With DFT (PBEsol), we obtain for Nb₂Mo intermetallic (Cmcm, orthorhombic) a compression modulus of 212 GPa.

Calculations on SiSe2 (I-42d) with DFT (PBEsol) yield a compression modulus of 23 GPa.

With DFT (PBEsol), we obtain for MgNbIrNi intermetallic (F4̄3m, cubic) a compression modulus of 192 GPa.

With PET-OMAD-S (machine-learned potential), we obtain for BaCaSiBi (Pmmm, orthorhombic) a compression modulus of 38 GPa.

Calculations on InSiP (R3m) with DFT (PBEsol) yield a compression modulus of 72 GPa.

Calculations on cesium rubidium selenide (CsRb₃Se₂) (P4̄m2, tetragonal) with PET-OMat-S (machine-learned potential) yield a compression modulus of 13 GPa.

Calculations on MnCo₂Al₄ intermetallic (R3̄m, rhombohedral) with MACE-MPA-0 (machine-learned potential) (remark: not the ground state) yield a compression modulus of 132 GPa.

With DFT (PBEsol), we obtain for BaRh₂Zn intermetallic (R3̄m, rhombohedral) a compression modulus of 80 GPa.

With DFT (PBEsol), we obtain for KGeSb (P6₃mc, hexagonal) a compression modulus of 28 GPa.

Calculations on Hg₅S₂SeTe₂ (I4̄m2, tetragonal) with Stillinger-Weber (force field) yield a compression modulus of 51 GPa.

Calculations on SrAgAuAl₃ intermetallic (P6₃/mmc, hexagonal) with DFT (PBEsol) yield a compression modulus of 83 GPa.

Calculations on SrLi2SiSSe3 (Cm) with MACE-MPA-0 (machine-learned potential) yield a compression modulus of 42 GPa.

Calculations on La₃As₂Se (Immm, orthorhombic) with SevenNet-0 (machine-learned potential) yield a compression modulus of 66 GPa.

Calculations on sodium lithium zirconium fluoride (NaLiZrF₆) (P312, trigonal) with HSE06 hybrid DFT yield a compression modulus of 31 GPa.

Calculations on rubidium potassium sodium phosphide (RbKNaP) (F4̄3m, cubic) with DFT (PBEsol) yield a compression modulus of 20 GPa.

With SevenNet-0 (machine-learned potential), we obtain for Ta3VWCr (Imm2) a compression modulus of 210 GPa.